SnGeSe₂, free-standing 2D crystal by revTPSS (remark: doubtful: it includes the strain energy of another functional's geometry) → energy of mixing from GeSe and SnSe as such sheets 7.419 meV/atom